Crystal; Space group; System; Functional; Volume [Å³ per atom]
MgO2Zn; P3m1, #156; +1.5% [0001] uniaxial strain; PET-MAD-S 1.6 (machine-learned potential); 11.9
MoSe4V; Cmmm, #65; -; PBE; 21.2
As2BaIn2Sr; Pm, #6; -; PBE; 32.6
Hf3ReS4Se4; P3m1, #156; at 4 gigapascals; PBE+D3(BJ); 20.0